At the RPBE on r2SCAN+rVV10 geometries level, a short-circuited metal-ferroelectric-metal stack of orthorhombic Pca2_1 ZrO$_{2}$(001) with VO$_{2}$-terminated SrVO$_{3}$(001) on both sides (8-cation-plane film, cubic perovskite SrVO$_{3}$ lattice-matched to the film, atomically abrupt single-domain model, cubic fluorite (Fm-3m) reference for P) (remark: the same calculation in HSE06 missed its lab check; the electrode is strained by up to 6.3%; an electrode reconstructed; sensitive to spin) shows a hole SBH at the interface on the head side of the polarization vector of 1.59 eV.